1. clean (111) surface of platinum, surface Pt atom (bonded to 9 Pt, and to C of the adsorbate; 0.2 Å above the adsorbate-free surface's top heavy atom; one of 2 alike) beside reacted AlMe3 (split into CH3Al (on Pt) and 2 × CH3 (on Pt)), adsorbate coverage of 0.94 per nm²: PBEsol ΔSCF on r2SCAN+rVV10 geometries (remark: its lab check passed, but had no case like this; other products may be lower) EB(Pt 4f7/2) (EF = 0, calibrated to one experimental line) 71.41 eV, Pt 4f7/2 binding energy shift relative to the substrate peak 0.35 eV